First-principles data

Within transition-state theory on rev-vdW-DF2//r2SCAN+rVV10, H2O adsorbed on a full inhibitor layer of butanoic acid (bound by nPrCOOH + OH* → C4H7O2* + H2O; 5.0 per nm²) on OH-terminated amorphous HfO2 (6.7 OH nm⁻²) (1.19 nm² surface unit cell) (remark: r2SCAN+rVV10 missed its lab check on layers' densities and losses; one patch of a glass that a learned potential made) is found to have an Arrhenius activation energy of molecular desorption at 250 °C of 0.61 eV, a base-10 logarithm of the rate constant for desorption of the intact molecule in s⁻¹ at 150 °C of 9.3, a base-10 logarithm of the rate constant for desorption of the intact molecule in s⁻¹ at 250 °C of 10.7, a base-10 logarithm of the rate constant for desorption of the intact molecule in s⁻¹ at 350 °C of 11.6 and a base-10 logarithm of the rate constant for desorption of the intact molecule in s⁻¹ at 450 °C of 12.3.